DFT results

- [VCl2(OH)2(H2O)2]− in water, six-coordinate octahedral, total spin 1: ωB97M-V/SMD//B3LYP-D4 with no outer waters V partial atomic charge (IAO) 1.30 e, average intrinsic atomic orbital (IAO) charge per Cl ligand -0.72 e, average IAO charge per water ligand 0.12 e, ⟨q_IAO⟩ of the OH ligands -0.55 e, IAO charge on the most positive H 0.428 e, spin population at the V center 1.99